Computed values

Calculations on a Hf atom (bonded to 7 O at 2.04 to 2.23 Å; 6.3 Å into the orthorhombic HfO2 from the interface) in a stack of orthorhombic HfO2(100) on amorphous SiO2 with PBEsol ΔSCF on HSE06 geometries (remark: atoms' shifts narrowly missed their lab check; one small model of the interface; the frozen core made Hf's shifts 21% too large in test molecules) yield a Hf 4f binding energy shift with respect to the average peak position within the orthorhombic HfO2 of -0.01 eV, an initial-state part of the Hf 4f shift (relative to the mean line inside the orthorhombic HfO2) of 0.00 eV and a final-state (screening) part of the Hf 4f shift (relative to the mean line inside the orthorhombic HfO2) of -0.01 eV.
Calculations on sulfur substituting for oxygen in monoclinic hafnia in P21/c (charge +2, on the O site with 3 Hf at 2.04 to 2.14 Å, atom: Hf with 6 O at 2.02 to 2.27 Å and 1 S at 2.49 Å, 2.3 Å from the defect) with r²SCAN ΔSCF (remark: such values missed their lab check, which had only other elements; the frozen core may make Hf's shifts 10 to 20% too large) yield an EB(Hf 4f) − EB(Hf 4f, perfect crystal) of 0.40 eV, an initial-state term of ΔEB(Hf 4f) (defective minus perfect crystal) of 0.56 eV and a final-state relaxation contribution to the Hf 4f BE shift from the perfect-lattice value of -0.16 eV.